Computed values

| Compound | Space group | Case | Theory | Remark | Result |
|---|---|---|---|---|---|
| half-Heusler NbRhSn | - | - | GLLB-SC | - | calculated band gap 1.27 eV |
| Ca2HgGe | I4/mmm, #139 | - | DFT (PBEsol) | - | volume 24.5 Å³/atom |
| Cu7Ga | Fm-3m, #225 | - | GFN1-xTB (tight binding) | - | shear modulus (Hill average) 19.43 GPa; Young's modulus (Hill average) 53.27 GPa; elastic constant C11 86.72 GPa; elastic constant C12 59.60 GPa; elastic constant C44 24.74 GPa; Poisson's ratio (Hill average) 0.371 |
| CsAg2F3 | Immm, #71 | - | DFT (PBEsol) | without LO-TO splitting | highest zone-center phonon 304 cm-1 |
| ordered ZnSe0.25Te0.75 | R-3m, #166 | lattice parameters set to Sn4SeTe3 values | DFT (PBEsol) | - | lowest optical phonon at the zone centre (negative if imaginary) -88.26 cm⁻¹ |
| WAlO4 | Cmmm | +3.6% biaxial strain in the (010) plane | r2SCAN meta-GGA | - | density of states within about 0.2 eV of the Fermi level 0.165 states/eV per atom; energy relative to the unstrained cell 44.11 meV/atom; mean in-plane stress, positive in tension 18.32 GPa |
| Cd2HgZn3S6 | P3m1, #156 | - | r2SCAN meta-GGA | - | electron effective mass 0.16 m_e |
| ordered Ga0.4Al0.6P0.6As0.4 | R3m, #160 | biaxially strained by +1% in the (0001) plane | r2SCAN meta-GGA | - | lattice constant a 3.964 Å; lattice constant c 47.84 Å; density 3.543 g/cm³; mean distance to the nearest neighbour 2.395 Å; shortest distance from P to its first shell of neighbours 2.368 Å; longest distance from P to its first shell of neighbours 2.409 Å |